Simulation summary

r²SCAN gives RhZnScO4 (Imma) ((100) plane strained biaxially by +1.5%) a maximum first-shell bond length around rhodium of 2.080 angstrom and a strain component in the direction normal to (100) of -1.356 %.

GW (G0W0@HSE06) predicts that ScRbSe2 (P-3m1) has a calculated E_g^dir of 3.403 eV.

rVV10 predicts that ordered In0.5Ga0.5Te (P3m1) (remark: without LO-TO splitting) has a highest Γ-point phonon frequency of 228 cm⁻¹.

r²SCAN+SOC gives W8NbMo (P-1) a N(E) within ~0.4 eV of E_F of 0.398 states/eV per atom and an energy relative to the composition-weighted average of W4Mo and W4Nb in their I4/m forms of -2.665 meV/atom.